Crystal, Symmetry, System, Functional, Remark, Result
FeNaK2O3, Cmme, "S replacing O (S_O) (next to 1 Fe), 1 out of 12", DD-r2SCANH, -, calculated width of the largest electronic gap close to EF 4.853 eV; calculated occupied-unoccupied gap 4.853 eV; net spin magnetization integrated over the cell 0.000 μ_B; largest atomic spin magnetic moment 3.954 μ_B
Ba2GeAs2, P21/c, "Se replacing As (Se_As) (site 2 of 2), 1 out of 16", DFT (r2SCAN), -, calculated width of the largest electronic gap close to EF 0.436 eV; calculated occupied-unoccupied gap 0.152 eV
Pt2Sn2S7Te, Cm, "neutral vacancy on the S sublattice (V_S) (site 1 of 5), simulation box of 24 atoms", GW (G₀W₀@r2SCAN), -, calculated width of the largest electronic gap close to EF 1.095 eV; calculated occupied-unoccupied gap 1.095 eV
CrCaF5, C2/m, "Mn replacing Cr (Mn_Cr) (site 1 of 2), 1 out of 4", DFT (PBEsol), doubtful, calculated width of the largest electronic gap close to EF 0.758 eV